- Co2AgCu [P3m1]: DFT (PBEsol) formation energy per atom 0.21 eV/atom
- delafossite AgInO$_2$, Mn replacing In (Mn$_{In}$), 1 out of 7: r2SCAN+rVV10 substitution energy E$_{sub}$ -0.35 eV
- MgPb3SnS5 [Cm]: DFT (PBEsol) calculated largest eigenvalue gap in the neighborhood of the Fermi level 0.263 eV, calculated HOMO-LUMO energy gap ΔE$_{HL}$ 0.263 eV
- Ni$_2$PdPt$_3$Si$_6$ [Pmm2]: HISS calculated energy gap 0.00 eV
- BaMgAl2Si [Imm2]: hybrid DFT (HSE06) (remark: doubtful: it includes the strain energy of another functional's geometry) formation energy per atom -0.29 eV/atom
- Au$_2$NiZn [P4/mmm], neutral Au on the Zn site (Au$_{Zn}$), 32-atom host supercell, chemical potentials taken from the elemental phases: PET-OMat-S (machine-learned potential) formation energy E$_f$ 0.96 eV
- Os$_3$RuSi$_2$Ti$_2$ [Pn$\bar{3}$m]: DFT (PBEsol) enthalpy of mixing ΔH$_{mix}$ from the Fm$\bar{3}$m end members TiRu$_2$Si and TiOs$_2$Si 0.672 meV per atom
- H4NI [P4/nmm], S substituting for I, 1 in 8: HSE06+D3 calculated HOMO-LUMO energy gap ΔE$_{HL}$ 2.310 eV, net magnetic moment of the simulation cell (spin only) 1 Bohr magnetons, maximum local spin moment 0.498 Bohr magnetons
- TiVZn4 [P4/mmm], (110) surface, 3.8 Å film: WC spin polarisation in the vicinity of the Fermi level -40.86 %, maximum local spin moment 0.925 Bohr magnetons
- GaIn$_2$Sb$_3$ [P2$_1$], Al replacing Ga (Al$_{Ga}$), 1 out of 4: DFT (r2SCAN) a-axis lattice constant 4.517 angstrom, b lattice parameter 7.455 angstrom, lattice constant c 11.97 angstrom, mean dopant–neighbour distance over the 4 closest atoms 2.688 angstrom, lattice volume change on a per-atom basis 0.086 %
- Mg2LaSnGe [I4mm]: PET-MAD-S 1.6 (machine-learned potential) formation energy per atom -0.61 eV/atom
- Hg$_3$Se$_4$Sn [I$\bar{4}$2m], Au replacing Hg (Au$_{Hg}$) (site 2 of 2), 1 out of 12: DFT (PBEsol) substitution energy E$_{sub}$ 0.44 eV
- (1 0 0) AlBaGa$_3$ surface [I4mm], thickness t = 11.4 Å: r2SCAN+SOC (remark: doubtful) DOS near E$_F$ (about ±0.2 eV) 0.457 states/eV per atom
- Al$_2$OZr$_3$ [P4$_1$32]: r2SCAN+rVV10 formation energy per atom -1.36 eV/atom
- (0 0 1) Ga$_2$Pt$_4$Sr surface [P4$_2$/mnm], thickness t = 6.0 Å: optB88-vdW workfunction 4.05 eV
- (0 0 1) ordered Mg$_{0.5}$Hg$_{0.5}$O surface [C2/c], thickness t = 8.0 Å: hybrid DFT (HSE06) electron affinity 2.83 eV
- (1 1 0) CuGaNiRh surface [F$\bar{4}$3m], thickness t = 10.2 Å: optB88-vdW DOS near E$_F$ (about ±0.2 eV) 0.630 states/eV per atom
- Ca$_3$Ga$_4$Mg$_2$ [C2/m], neutral Ca vacancy (V$_{Ca}$) (11-fold site), 27-atom host supercell, chemical potentials taken from the elemental phases: PET-MAD-S 1.6 (machine-learned potential) formation energy E$_f$ 2.19 eV
- (0 1 0) As$_2$Sr$_3$ surface [Immm], thickness t = 11.9 Å: DFT (PBEsol) electron affinity 2.81 eV
- AuCu$_2$InSn$_4$ [P$\bar{3}$m1]: PET-OMAD-S (machine-learned potential) Voigt–Reuss–Hill shear modulus 21.58 GPa, VRH Young's modulus 58.52 GPa, C11 94.01 GPa, C12 53.44 GPa, C13 53.77 GPa, C33 98.53 GPa
- Fe2Al3Si [Fd-3m], Ga substituting for Al, 1 in 12: OFR2 substitution energy E$_{sub}$ 0.45 eV
- HgPb$_2$S$_6$Sn$_3$ [P1], neutral Sn vacancy (V$_{Sn}$) (site 1 of 3), periodic cell with 36 atoms: hybrid DFT (HSE06) calculated largest eigenvalue gap in the neighborhood of the Fermi level 0.682 eV, calculated HOMO-LUMO energy gap ΔE$_{HL}$ 0.682 eV
- (1 0 0) GePd$_2$Sc$_2$ surface [C2/c], thickness t = 8.5 Å: PET-OMat-S (machine-learned potential) γ$_{surf}$ 1.35 J m⁻²
- Al$_2$Cu$_4$TiZn [P4/mmm], neutral Al vacancy (V$_{Al}$) (next to 8 Cu and 4 Ti), periodic cell with 32 atoms: DFT (r2SCAN) average outward displacement of the defect's nearest neighbors 0.002 angstrom, greatest distance moved by any host atom 0.128 angstrom